Calculated properties

[vdW-DF3-opt2] TaCuGa2 in P4/mmm, Hf substituting for Ta, 1 in 8: density of states within about 0.4 eV of the Fermi level = 0.246 states/eV per atom
[SevenNet-l3i5 (machine-learned potential)] monoclinic HfN4Ti3Zr8 in C2/m, No. 12: transverse speed of sound in a polycrystal = 2.753 km/s, elastic Debye temperature = 356.0 K
[HSE06] orthorhombic Cl3HgTl in Pnma, No. 62 (remark: doubtful: it includes the strain energy of another functional's geometry): energy of formation = -0.87 eV/atom
[r2SCAN] RbC3O3 in C2/m, neutral He interstitial, 28-atom cell: median energy of the optical transitions = 1.739 eV